{"formula": "aqueous [Ge(C3H2O4)(H2O)]", "case": "trigonal pyramidal, singlet, ligand bound by 2 carboxyl O; ligand, in any protonation state: malonate", "xc": "ωB97M-V/SMD//B3LYP-D4 with no outer waters", "intrinsic atomic orbital (IAO) charge of the Ge atom [e]": 0.98, "malonate ligand IAO charge [e]": -1.21, "IAO charge on the water ligand [e]": 0.23, "IAO partial charge of the most positively charged hydrogen atom [e]": 0.449}